At the HISS level, an O vacancy with 2 N in place of 2 O beside it near the interface of amorphous SiO2 on amorphous InGaZnO4 (depth in a-InGaZnO4 = 3.3 Å, relative to interface 1) (remark: one site in one model; a metastable level in HSE06; the glass itself may hold the carrier; includes a wider rearrangement of the stack; the same calculation in HSE06 missed its lab check) shows a thermodynamic transition level ε(+3/+2) relative to the valence band maximum of amorphous InGaZnO4 of 3.46 eV and a thermodynamic transition level ε(+2/+1) relative to the valence band maximum of amorphous InGaZnO4 of 2.63 eV.

At the TASK level, C on O's site near the interface of amorphous Al2O3 on amorphous InGaZnO4 (6.9 Å into the amorphous InGaZnO4 from interface 1) (remark: one site in one model; one charge is only metastable; includes a wider rearrangement of the stack; an unsure charge correction; the same calculation in HSE06 missed its lab check) shows a thermodynamic transition level ε(+6/+5) relative to the valence band maximum of amorphous InGaZnO4 of 3.80 eV.

At the HISS level, In_Hf near the a-HfO2/a-InGaZnO4 interface (interface 1, depth 5.7 Å into a-HfO2, 7 oxygen neighbors) (remark: one site in one model; a metastable level in HSE06; the same calculation in HSE06 missed its lab check) shows a thermodynamic transition level ε(0/-1) relative to the valence band maximum of amorphous InGaZnO4 of 1.60 eV.